Calculated properties

Crystal & Symmetry & Case & Functional & Remark & Result \\
\hline
NaBa3TaO6 & R-3c & K on Ba's site & r2SCAN with HSE06 band edges & - & transition level above valence band (0/-1) 0.99 eV; transition level below conduction band (0/-1) 3.93 eV \\
Ti3TaN4 & Pm-3m, No. 221 & In at infinite dilution & DFT-r2SCAN & it replaces Ta & heat of solution at saturation 2.59 eV; change of volume 4.4 Å³ per solute atom \\
Bi2S6O21 & P-1, No. 2 & - & r2SCAN+rVV10 & - & energy above hull 0.0 meV/atom; cohesive energy 4.29 eV/atom; density 4.16 g/cm³; formation energy with spin-orbit coupling -1.368 eV/atom \\
wurtzite GaN & P63mc & As on N's site next to Zn on Ga's site & DFT-HSE06 & As_N–Zn_Ga can rearrange into a lower defect; another spin is within 0.1 eV & net spin moment (charge +1) 0 μB \\